DFT results

Pt3Ge2(110) (Cmcm) / BEEF-vdW, on RPBE's structures / adsorption energy of O by BEEF-vdW 0.54 eV / adsorption energy of CO by BEEF-vdW -0.75 eV / adsorption energy of O less that of CO by BEEF-vdW 1.28 eV
AlB2-type tantalum diboride(10-11) / BEEF-vdW, on RPBE's structures / adsorption energy of O by BEEF-vdW -1.49 eV
LiTi4N5(101) (C2/m) / BEEF-vdW, on RPBE's structures / adsorption energy of O by BEEF-vdW -0.31 eV
trigonal strontium digermanide(01-11) / BEEF-vdW, on RPBE's structures / adsorption energy of O by BEEF-vdW -1.21 eV / adsorption energy of OOH by BEEF-vdW 2.02 eV / adsorption energy of O less that of OOH by BEEF-vdW -3.23 eV
A15 Zr3Sn(100) (Pm-3n) / BEEF-vdW, on RPBE's structures / adsorption energy of O by BEEF-vdW -3.35 eV
ScTi9N9(-121) (P-1) / BEEF-vdW, on RPBE's structures / adsorption energy of O by BEEF-vdW -2.70 eV
Ti2Ta3B6(001) (Amm2), slab: large / BEEF-vdW, on RPBE's structures / adsorption energy of O by BEEF-vdW -2.39 eV
ZrOs2(10-12) (P63/mmc) / BEEF-vdW, on RPBE's structures / adsorption energy of O by BEEF-vdW -2.15 eV / adsorption energy of N by BEEF-vdW -1.69 eV / adsorption energy of N less that of O by BEEF-vdW 0.47 eV